Simulation summary

reaction Cu(hfac)(vtms)* → Cu(vtms)* + hfac* on Al-terminated θ-CuAl2(001) precovered with 1.6 CH3CH(CH2)CH3 per nm², 1.83 nm² cell, hfac: hexafluoroacetylacetonate, vtms: vinyltrimethylsilane, SiC5H12 by r2SCAN+rVV10//rev-vdW-DF2 (remark: the same calculation in rev-vdW-DF2 missed its lab check on clean surfaces' barriers; the layer has a lower arrangement that the search missed) → transition-state energy relative to the adsorbed reactant 0.35 eV, TS energy vs. gas-phase reactant -3.40 eV
MoO2Cl2* → MoO2Cl* + Cl* over Si-terminated tetragonal MoSi2(112) in the presence of 6.5 CH3 per nm², slab cell with a surface area of 1.24 nm² by RPBE//rev-vdW-DF2 (remark: the surface itself rearranges; the layer rearranges into a higher form than its reference, and a lower one may exist; it may split as it lands; the layer has a lower arrangement that the search missed; may include a further rebuilding of the surface) → transition-state energy relative to the adsorbed reactant 0.13 eV
H loss from Si3H8* to give SiH3SiHSiH3* and H* on the Si-terminated (10-12) facet of TaSi2 already carrying 7.9 Br adatoms per nm², slab cell with a surface area of 1.53 nm² by r2SCAN+rVV10//rev-vdW-DF2 (remark: the same calculation in rev-vdW-DF2 missed its lab check on clean surfaces' barriers; the surface itself rearranges; an adsorbed state may be short-lived; it may split as it lands; the layer has a lower arrangement that the search missed; the layer rearranges into a higher form than its reference, and a lower one may exist; may include a further rebuilding of the surface; only an estimate, as no saddle converged) → transition-state energy relative to the adsorbed reactant 1.78 eV
reaction Ru(Me-amd)2(CO)2* → Ru(CH3NC(CH3)NCH2)(Me-amd)(CO)2* + H* on Ru(0001) precovered with 1.9 Me-amd per nm², 1.59 nm² cell, Me-amd: N,N'-dimethylacetamidinate by rev-vdW-DF2 (remark: this method missed its lab check on clean surfaces' barriers) → transition-state energy relative to the adsorbed reactant 0.41 eV, TS energy vs. gas-phase reactant -3.03 eV
bond-breaking step CH3OH* → CH3O* + H* on bromine-precovered molybdenum (321), 6.3 Br nm⁻², slab cell with a surface area of 1.11 nm² by RPBE//rev-vdW-DF2 → transition-state energy relative to the adsorbed reactant 0.47 eV, reverse barrier referenced to the products adsorbed separately 1.73 eV, coverage-induced shift of the transition-state energy from its clean-surface value, both relative to the gas phase 0.56 eV
reaction Ir(CH2CHCHCH2)(Cp)* → Ir(CH2CHCHCH2)* + (Cp)* on Ir(211) precovered with 7.7 O per nm², slab cell with a surface area of 1.82 nm² by optB88-vdW//rev-vdW-DF2 (remark: the same calculation in rev-vdW-DF2 missed its lab check on clean surfaces' barriers; the barrier may be too high, as the path starts above the reactants' lowest state; DFT didn't follow the whole path) → transition-state energy relative to the adsorbed reactant 1.99 eV, TS energy vs. gas-phase reactant -0.37 eV
reaction Ru(CO)4* → Ru(CO)3* + CO* on Ru/Si-terminated CsCl-type RuSi(110) precovered with 5.1 Cl per nm², slab cell with a surface area of 0.97 nm² by RPBE//rev-vdW-DF2 (remark: the layer rearranges into a higher form than its reference, and a lower one may exist; the barrier may be too high, as the path starts above the reactants' lowest state; the saddle has no imaginary mode on a rigid slab) → transition-state energy relative to the adsorbed reactant 0.84 eV
Rh(100)-mediated cleavage of adsorbed cyclo[CH(O)CHCHCHCH] into surface-bound C5H5 and O fragments by r2SCAN+rVV10//rev-vdW-DF2 (remark: the same calculation in rev-vdW-DF2 missed its lab check) → transition-state energy relative to the adsorbed reactant 0.78 eV
CH3O* → CH3* + O* step on the (001) face of Al/Cu-terminated η2-CuAl, indexed with b < c < a by optB88-vdW//rev-vdW-DF2 (remark: the same calculation in rev-vdW-DF2 missed its lab check) → transition-state energy relative to the adsorbed reactant 1.50 eV
MoBr3* → MoBr2* + Br* on the Si-terminated Mo5Si3(110) surface by rev-vdW-DF2 (remark: this method missed its lab check) → transition-state energy relative to the adsorbed reactant 0.46 eV
reaction Co(tmeda)Cl2* → CoCl2* + tmeda* on Si-terminated CoSi2(111) precovered with 8.1 H per nm², 1.49 nm² cell, tmeda: tetramethylethylenediamine by r2SCAN+rVV10//rev-vdW-DF2 (remark: the same calculation in rev-vdW-DF2 missed its lab check on clean surfaces' barriers; an adsorbed state may be short-lived; it may split as it lands; the layer has a lower arrangement that the search missed) → transition-state energy relative to the adsorbed reactant 0.85 eV
breakdown of COH already adsorbed on Al-terminated NiAl(100) into OH* and adsorbed C by RPBE//rev-vdW-DF2 (remark: the saddle has no imaginary mode on a rigid slab) → transition-state energy relative to the adsorbed reactant 0.68 eV
reaction Ru(tmm)(CO)3* → Ru(CH2C(CH)CH2)(CO)3* + H* on Al-terminated RuAl(100) precovered with 16.1 H per nm², 1.61 nm² cell, tmm: trimethylenemethane by optB88-vdW//rev-vdW-DF2 (remark: the same calculation in rev-vdW-DF2 missed its lab check on clean surfaces' barriers) → transition-state energy relative to the adsorbed reactant 1.18 eV, coverage-induced shift of the transition-state energy from its clean-surface value, both relative to the gas phase -0.62 eV